DFT results

| crystal | case | theory | remark | result |
|---|---|---|---|---|
| amorphous In-Zn oxide (In:Zn = 2:1) | Zn atom (bonded to 5 O; to 4 O without the defect; 3.49 Å from the defect) at an O vacancy (charge 0; the missing O was bonded to 3 In; nearest metals In at 1.3 Å, In at 1.7 Å, In at 3.4 Å, Zn at 3.5 Å and In at 3.5 Å) | LAK on r2SCAN geometries | such values missed their lab check; a learned potential made the glass; the structure isn't a minimum in HSE06; it may ionize in a larger cell; includes a lasting rearrangement of the glass | C_Q(⁶⁷Zn) -20.8 MHz |
| amorphous In-Ga-Zn-O (In:Ga:Zn = 1:1:4) | Zn atom (bonded to 4 O; 2.57 Å from the defect) at interstitial H (charge +1; as a hydroxyl; nearest metals Zn at 2.4 Å, Ga at 2.4 Å, Zn at 2.6 Å, In at 2.7 Å and Ga at 2.8 Å) | HSE06 on r2SCAN geometries | such values missed their lab check; a learned potential made the glass; includes a lasting rearrangement of the glass | C_Q(⁶⁷Zn) -31.4 MHz |
| amorphous In-Ga-Zn-O (In:Ga:Zn = 3:2:1) | Zn atom (bonded to 4 O at 1.88 to 2.19 Å), no defects, quench #7 | HSE06 on r2SCAN geometries | such values missed their lab check; a learned potential made the glass | C_Q(⁶⁷Zn) 32.9 MHz |
| amorphous In-Ga-Zn-O (In:Ga:Zn = 1:3:2) | Zn atom (bonded to 4 O and 1 H; to 5 O without the defect; 2.11 Å from the defect) at an O vacancy with one H 2.5 Å away (charge -1; as H on metal; the missing O was bonded to 2 In, 1 Ga and 1 Zn; the metals nearest to the vacant site are In at 1.8 Å, In at 1.9 Å, Ga at 2.3 Å, Zn at 2.5 Å and Zn at 3.7 Å) | HSE06 on r2SCAN geometries | such values missed their lab check; a learned potential made the glass; metals trap two of the electrons, and in HSE06 such forms are almost never as stable as charge +1 | C_Q(⁶⁷Zn) 12.1 MHz |
| amorphous In-Zn oxide (In:Zn = 1:3) | Zn atom (bonded to 5 O; 3.82 Å from the defect) at interstitial H (charge -1; as H on metal; nearest metals Zn at 1.6 Å, Zn at 1.9 Å, In at 2.2 Å, Zn at 3.0 Å and Zn at 3.1 Å) | LAK on r2SCAN geometries | such values missed their lab check; a learned potential made the glass; usually not the lowest form at this charge | C_Q(⁶⁷Zn) 17.8 MHz |
| amorphous In-Ga-Zn oxide (In:Ga:Zn = 2:1:3) | Zn atom (bonded to 4 O; 3.62 Å from the defect) at an O vacancy holding one H (charge -1; as H on metal; the missing O was bonded to 2 In and 2 Zn; nearest metals Zn at 1.8 Å, Zn at 1.9 Å, In at 2.4 Å, In at 3.1 Å and Zn at 3.5 Å) | r2SCAN | such values missed their lab check; a learned potential made the glass; the structure isn't a minimum in HSE06; it may ionize in a larger cell; metals trap two of the electrons, and in HSE06 such forms are almost never as stable as charge +1 | C_Q(⁶⁷Zn) 19.8 MHz; EFG asymmetry parameter η 0.70 |
| amorphous Ga-Zn oxide (Ga:Zn = 1:2) | Zn atom (bonded to 4 O; 3.82 Å from the defect) at an O vacancy (charge 0; the missing O was bonded to 4 Zn; nearest metals Zn at 1.7 Å, Zn at 1.8 Å, Zn at 2.0 Å, Zn at 3.1 Å and Zn at 3.3 Å) | r2SCAN | such values missed their lab check; a learned potential made the glass; the sign means little, as η is near 1 | C_Q(⁶⁷Zn) 15.6 MHz; EFG asymmetry parameter η 0.90 |
| amorphous GaZnO_x (Ga/Zn = 5/1) | Zn atom (bonded to 4 O; 3.03 Å from the defect) at an O vacancy holding two H (charge +2; as one H on metal and a hydroxyl; the missing O was bonded to 3 Ga; nearest metals Ga at 1.9 Å, Ga at 2.0 Å, Ga at 2.1 Å, Zn at 3.0 Å and Ga at 3.1 Å) | r2SCAN | such values missed their lab check; a learned potential made the glass | C_Q(⁶⁷Zn) -11.4 MHz; EFG asymmetry parameter η 0.80 |
| amorphous In-Ga-Zn-O (In:Ga:Zn = 1:2:1) | Zn atom (neighbours O at 2.04, 2.04, 2.04 and 2.39 Å; H at 1.64 Å; nearest metal Ga at 2.92 Å; 1.64 Å from the defect) at an O vacancy holding one H (charge -1; as H on metal; the missing O was bonded to 1 In, 1 Ga and 1 Zn; nearest metals Ga at 1.6 Å, Zn at 1.7 Å, In at 2.5 Å, Zn at 3.2 Å and Ga at 3.2 Å) | r2SCAN | such values missed their lab check; a learned potential made the glass; metals trap two of the electrons, and in HSE06 such forms are almost never as stable as charge +1 | C_Q(⁶⁷Zn) -15.2 MHz; EFG asymmetry parameter η 0.40 |
| amorphous InZnO_x (In/Zn = 1/5) | Zn atom (bonded to 4 O; 3.42 Å from the defect) at an O vacancy (charge +2; the missing O was bonded to 4 Zn; nearest metals Zn at 1.9 Å, Zn at 2.0 Å, Zn at 2.1 Å, Zn at 2.9 Å and Zn at 3.3 Å) | r2SCAN | such values missed their lab check; a learned potential made the glass | C_Q(⁶⁷Zn) 12.3 MHz; EFG asymmetry parameter η 0.13 |
| amorphous GaZnO_x (Ga/Zn = 1/5) | Zn atom (bonded to 4 O; 2.69 Å from the defect) at interstitial H (charge -1; as a hydroxyl; nearest metals Zn at 2.4 Å, Zn at 2.6 Å, Zn at 2.7 Å, Zn at 2.7 Å and Zn at 2.7 Å) | LAK on r2SCAN geometries | such values missed their lab check; a learned potential made the glass; metals trap two of the electrons, and in HSE06 such forms are almost never as stable as charge +1; includes a lasting rearrangement of the glass; the sign means little, as η is near 1 | C_Q(⁶⁷Zn) 30.4 MHz |
| amorphous In-Ga-Zn-O (In:Ga:Zn = 1:3:6) | Zn atom (bonded to 4 O; 3.45 Å from the defect) at an O vacancy holding one H (charge -1; as H on metal; the missing O was bonded to 1 Ga and 3 Zn; nearest metals Ga at 1.8 Å, Zn at 2.0 Å, Zn at 2.0 Å, Zn at 2.6 Å and In at 3.3 Å) | r2SCAN | such values missed their lab check; a learned potential made the glass; it may ionize in a larger cell; metals trap two of the electrons, and in HSE06 such forms are almost never as stable as charge +1 | C_Q(⁶⁷Zn) 23.0 MHz; EFG asymmetry parameter η 0.50 |